2H-MoS2 (P63/mmc), neutral Li interstitial, 24-atom cell, S-rich by rev-vdW-DF2 -> E_f -0.65 eV
In2PAs (R3m), neutral As-on-In antisite (next to 1 As and 3 P), 28-atom cell, from the pure elements by MACE-MPA-0 (machine-learned potential) -> E_f 1.54 eV
Hf3Zr2N5 (R-3m), neutral O interstitial, 40-atom cell, from the pure elements by r²SCAN (remark: doubtful) -> E_f -0.62 eV
N4OSeSi4 (Cm), neutral point defect V_N (site 2 of 2), 30-atom cell, from the pure elements by PBE+D3(BJ) (remark: doubtful: it includes the strain energy of another functional's geometry) -> E_f 4.86 eV
AlInO4Zn (R3m), neutral point defect V_Al, 49-atom cell, from the pure elements by PET-OMat-S (machine-learned potential) -> E_f 10.40 eV
Ba3O9Ti2Zr (P-3m1), neutral point defect V_O (next to 2 Ti), 30-atom cell, from the pure elements by GGA-PBEsol -> E_f 5.52 eV
CuAl2-type chromium diantimonide, neutral point defect Sb_Cr, 24-atom cell, Cr-rich by GGA-PBE -> E_f 1.36 eV
C3GeSi4 (P-43m), neutral point defect V_Ge, 32-atom cell, from the pure elements by GGA-PBE -> E_f 1.10 eV
GeSb2Se2Te2, neutral point defect V_Se (next to 3 Sb) in a sheet, 28-atom cell, from the pure elements by rVV10 -> E_f 1.62 eV
ordered Sc0.8In0.2N (R-3m), neutral point defect In_Sc (site 2 of 2), 30-atom cell, from the pure elements by WC (remark: doubtful: it includes the strain energy of another functional's geometry) -> E_f 4.98 eV
AlGaIn2Sb4 (Pmm2), neutral point defect V_In, 32-atom cell, from the pure elements by GGA-PBE -> E_f 2.30 eV
InN3ScY (P3m1), neutral point defect V_Y, 24-atom cell, from the pure elements by AM05 (remark: doubtful: it includes the strain energy of another functional's geometry) -> E_f 8.52 eV
TaNbN2 (P-6m2), neutral Ta vacancy, 32-atom cell, from the pure elements by GGA-PBEsol (remark: doubtful: it includes the strain energy of another functional's geometry) -> E_f 4.29 eV
PbSi4C5 (I-4), neutral Si interstitial, 30-atom cell, from the pure elements by GGA-PBE (remark: doubtful: it includes the strain energy of another functional's geometry) -> E_f 8.12 eV
GeO8Si2Sn (C2/m), neutral point defect Ge_Si, 36-atom cell, from the pure elements by GGA-PBE (remark: doubtful: it includes the strain energy of another functional's geometry) -> E_f 2.83 eV
LiGaS2 (lithium thiogallate) (Pna2_1), neutral point defect V_S (site 1 of 2), 32-atom cell, from the pure elements by r²SCAN -> E_f 3.09 eV
ordered ZrSe0.5Te1.5 (P3m1), neutral point defect V_Te (site 1 of 3), 24-atom cell, from the pure elements by PBE+D3(BJ) -> E_f 2.03 eV
Pb2ZrTiO6 (PZT 50/50) (Pm), neutral point defect Ti_i, 30-atom cell, from the pure elements by SCAN (remark: doubtful: it includes the strain energy of another functional's geometry) -> E_f 1.80 eV
Ge6Si5Sn (P3m1), neutral point defect O_i, 36-atom cell, from the pure elements by GGA-PBE (remark: doubtful: it includes the strain energy of another functional's geometry) -> E_f -1.76 eV
Cr2GeSiTe6 (R3), neutral point defect V_Cr (site 2 of 2), 30-atom cell, from the pure elements by MACE-MPA-0 (machine-learned potential) (remark: doubtful: it includes the strain energy of another functional's geometry) -> E_f 1.87 eV
anatase hafnium oxide, neutral point defect V_Hf, 30-atom cell, O-rich by SevenNet-0 (machine-learned potential) -> E_f 6.25 eV
GeSi5 (Imm2), neutral point defect Ge_i, 30-atom cell, Ge-rich by GGA-PBE (remark: doubtful: it includes the strain energy of another functional's geometry) -> E_f 3.93 eV
cubic titanium carbide, neutral point defect V_Ti, 32-atom cell, Ti-rich by GGA-PBE -> E_f 8.66 eV
Ag2AlGaTe4 (I-4), neutral Al interstitial, 32-atom cell, from the pure elements by GGA-PBE (remark: doubtful) -> E_f 0.99 eV